[ωB97M-V/SMD//B3LYP-D4] aqueous Sn(OH)3-OSn(OH)3 + H2O2 reaction (Sn–O cleaved, etchant O–O bond preserved, SnO2 cluster model), microsolvated by 3 extra waters, 1 mol/L etchant, metal binds the entering ligand first (remark: this method missed its lab check; includes the metal's uptake of water; the metal may hold too few waters; forms with a further bridge, which can be much lower, were left out): relative Gibbs energy ΔG of INT2 (bond uncleaved, incoming non-water group bound to the metal, 25 °C, separated reactants as zero) = -79.0 kJ/mol, Gibbs free energy of TS3 (Sn-O bond cleavage) relative to the separated reactants at 25 °C = -38.5 kJ/mol, Gibbs free energy of the product complex relative to the separated reactants at 25 °C = -51.5 kJ/mol
[DFT-r2SCAN] amorphous In-Ga-Zn-O (In:Ga:Zn = 2:1:3), 11 O atoms (those within 4 Å of the defect) at interstitial H (charge -1; as H on metal; nearest metals In at 1.9 Å, In at 2.0 Å, In at 3.0 Å, Zn at 3.5 Å and Zn at 3.6 Å) (remark: not checked against measurements; a learned potential made the glass; usually not the lowest form at this charge; includes a lasting rearrangement of the glass; without the cell's charged background, about 0.2 eV higher per unit of positive charge): mean O 1s binding energy shift in the initial-state approximation, relative to the same atoms without the defect = -0.02 eV
[LC-ωPBE-D3(BJ)/SMD//B3LYP-D4] the aqueous cleavage of the B-N bond of B(NH2)2-NHB(NH2)2 (a cluster model of boron nitride) by acid hydrolysis with H3O⁺, 3 further explicit waters, etchant at 1 mol/L, associative path (remark: this method missed its lab check): ΔG(separated reactants → adduct IM3) at 25 °C = -70.0 kJ/mol, free energy ΔG of the fourth reaction intermediate referenced to infinitely separated reactants (adduct, 25 °C) = -31.2 kJ/mol, G_rel of the 5th intermediate (adduct, T = 25 °C, referenced to separated reactants) = -51.0 kJ/mol, Gibbs energy ΔG of transition state 6 (boron–nitrogen bond cleavage) at 25 °C referenced to the reactants at infinite separation = -12.6 kJ/mol, Gibbs free energy of the product complex relative to the separated reactants at 25 °C = -40.4 kJ/mol
[ωB97X-D3(BJ)] product complex of the gas-phase ligand exchange Ti(CH3)CpCl2 + Al(CH3)3 → Ti(CH3)2CpCl + Al(CH3)2Cl, calculated as a singlet: entropy minus the summed entropies of the isolated reactants, all at 1 bar and 298 K = -199.6 J/(mol K), length of the additional Cl-Al bond between the two reactants = 2.26 Å, Mayer bond order (MBO) of the additional Cl–Al bond linking the reactants = 0.64, net charge of the first reactant fragment from Hirshfeld population analysis = 0.11 e
[DFT-r2SCAN] interstitial Au atom in fluorinated silicate glass (SiOF) containing 7% F, charge state +2, EF at midgap, averaged over the lowest-energy site of each cell (remark: not checked against measurements; the glass is a bond-switching model): solution energy relative to bulk Au = 7.27 eV, incorporation energy relative to an isolated Au atom = 3.85 eV
[DFT-HSE06] N on O's site with added H near the interface of amorphous Al2O3 on amorphous In3GaZn2O8, 6.9 Å into the amorphous In3GaZn2O8 from interface 1 (remark: one site in one model): total spin moment in charge state +3 = 1 μ_B, maximum Hirshfeld spin moment on a single atom (N), charge state +3 = 0.60 μ_B
[rev-vdW-DF2 on r2SCAN+rVV10 geometries] one Ar guest atom on free-standing monolayer 1H-MoSe2 in which one Se of the top face is swapped for O (remark: r2SCAN+rVV10 missed its lab check on the few such cases measured; bonds of the sheet break open; new bonds form within the sheet; partly strain, at r2SCAN+rVV10's lattice constant): saddle-point energy for passage through the sheet, referenced to the gas phase = 8.34 eV
[optB88-vdW on rev-vdW-DF2 geometries] pristine Ag(111), ordered monolayer of the phosphonic acid C7H9O3P (R-PO(OH)2 → RPO3H* + ½ H2, R = benzyl), surface density 3.97 molecules per nm², 2 in each cell (remark: not checked against measurements): ΔE_rxn per molecule (vs uncoated surface + gas, negative if favourable) = -1.77 eV
[RPBE//rev-vdW-DF2] reaction Ir(EtCp)(chd)* → Ir(cyclo[C(CHCH3)CHCHCHCH])(chd)* + H* on Ir(211) precovered with 7.7 CO per nm², 1.82 nm² cell, chd: 1,3-cyclohexadiene (remark: the barrier may be far too high, as the path may not begin at the reactant's lowest pose; the clean surface's value is doubtful; it binds differently on the clean surface): change in apparent activation energy relative to the clean surface, both measured from the gas phase = 6.49 eV
[r2SCAN+rVV10//rev-vdW-DF2] fragmentation of surface-bound Ni(CO)4 into Ni(CO)3 and CO adsorbates on Si-terminated NiSi2(111) after preadsorption of 5.2 × 10¹⁴ H atoms/cm², in-plane cell area 1.15 nm² (remark: the same calculation in rev-vdW-DF2 missed its lab check on clean surfaces' barriers): change in apparent activation energy relative to the clean surface, both measured from the gas phase = -0.15 eV
[HISS + transition-state theory with a kT/h prefactor] dangling bond of N3≡Ga• type near the SiO2 interface with both polar faces of Al0.25Ga0.75N, 0.6 Å into the Al0.25Ga0.75N from interface 1, the metal face, (0001), of Al0.25Ga0.75N against SiO2, total charge 0, reaction: among the atoms of Ga-H + H′2, a step that breaks Ga-H and H-H and forms Ga-O and H-H (remark: one path at one site in one model; a more direct path may be much lower; the H2 is bound to the site; not checked against measurements): decadic logarithm of the forward rate constant in 1/s, corrected for zero-point energy, at 125 °C = 3.4, decadic logarithm of the forward rate constant in 1/s, corrected for zero-point energy, at 400 °C = 7.5
[DFT-HSE06] Dy2O3 (Ia-3), interstitial Pd (remark: a lower state may be missing; less sure for a partly filled d or f shell; the host's gap may be too narrow; this method missed its lab check): (4+/3+) CTL above the VBM = 0.63 eV, (4+/3+) CTL below the CBM = 4.83 eV, (3+/2+) CTL above the VBM = 1.02 eV, (3+/2+) CTL below the CBM = 4.44 eV, (2+/1+) CTL above the VBM = 1.97 eV, (2+/1+) CTL below the CBM = 3.49 eV